First-principles data

Task: estimate the transition-state theory on r2SCAN+rVV10 result for one N2 molecule on free-standing monolayer h-BN with a four-atom hole (one N and its three neighbours) whose 6 rim atoms each carry one H (remark: not checked against measurements; rough, by a factor of ten or more; no tunnelling).
Answer: log10 of the rate of crossing the barrier through the sheet in s⁻¹ (per opening, from the gas at 1 bar, 25 °C) -18.5, log10 of the prefactor for crossing the barrier through the sheet in s⁻¹ (per opening, from the gas at 1 bar, 25 °C) 4.1, log10 of the rate of crossing the barrier through the sheet in s⁻¹ (per opening, from the gas at 1 bar, 400 °C) -5.3 and log10 of the prefactor for crossing the barrier through the sheet in s⁻¹ (per opening, from the gas at 1 bar, 400 °C) 4.7